Computed values

Task: estimate the transition-state theory on rev-vdW-DF2//r2SCAN+rVV10 result for the reaction [C5H7O2]* + Ru(PhEt)(Et-chd) → [C5H7O2]Ru(PhEt)* + Et-chd (Ru(PhEt)(Et-chd) = (1-ethyl-1,4-cyclohexadiene)(ethylbenzene)ruthenium) at a full inhibitor layer of acetylacetone (enol) (bound by Hacac → C5H7O2* + ½ H2; 2.5 per nm²), less one molecule per cell, on clean ruthenium (0001) surface (A = 1.57 nm², P = 10 Pa) (remark: not checked against measurements; from a constrained structure, not a true saddle; the constraint may raise the top; the true top may be higher; with estimated vibrations).
Answer: Arrhenius activation energy of the reaction from the adsorbed state (250 °C) 2.33 eV, log10 of the rate constant of the reaction from the adsorbed state in s⁻¹ (250 °C) -7.4 and log10 of the reaction probability per collision (250 °C) -17.7

Q: What does transition-state theory on HSE06-D3(BJ)//r2SCAN+rVV10 give for the reaction O-H* + HfCp(NMe2)3 → O-Hf(C5H5)(NMe2)2* + HNMe2 (HfCp(NMe2)3 = (cyclopentadienyl)tris(dimethylamido)hafnium) at a full inhibitor layer of butyl(dimethylamino)dimethylsilane (bound by SiMe2(nBu)(NMe2) + H* → SiC6H15* + C2H7N; 2.1 per nm²), less one molecule per cell, on OH-terminated amorphous SiO2 (4.1 OH nm⁻²) (A = 1.45 nm², P = 10 Pa) (remark: not checked against measurements; an unconfirmed saddle; one patch of a glass that a learned potential made; the slab has a lower form; with estimated vibrations)?
A: The Arrhenius activation energy of the reaction from the adsorbed state (250 °C) is 0.09 eV, the log10 of the rate constant of the reaction from the adsorbed state in s⁻¹ (250 °C) is 10.8, the log10 of the reverse rate constant in s⁻¹ (250 °C) is 5.5 and the log10 of the reaction probability per collision (250 °C) is 0.0.

Q: What does transition-state theory on rev-vdW-DF2//r2SCAN+rVV10 give for the reaction N-H* + Hf(NMe2)4 → N-Hf(NMe2)3* + HNMe2 (Hf(NMe2)4 = tetrakis(dimethylamido)hafnium) at a full inhibitor layer of acetic acid (bound by AcOH + NH2* → C2H3O2* + NH3; 4.3 per nm²) on amorphous Si3N4 with surface densities of 4.3 NH2 and 4.3 NH per nm² (A = 1.16 nm², P = 10 Pa) (remark: not checked against measurements; its edge-sharing tetrahedra may be unusually reactive; one patch of a glass that a learned potential made; the slab has a lower form; with estimated vibrations)?
A: The Arrhenius activation energy of the reaction from the adsorbed state (250 °C) is 1.47 eV, the log10 of the rate constant of the reaction from the adsorbed state in s⁻¹ (250 °C) is -5.0, the log10 of the reverse rate constant in s⁻¹ (250 °C) is 9.9 and the log10 of the reaction probability per collision (250 °C) is -18.5.